Computed values

We ran DFT (r2SCAN) on orthorhombic Ga₂InSc₂Lu₂N₇ (space group Imm2) and found that its E_f is -1.19 eV atom⁻¹.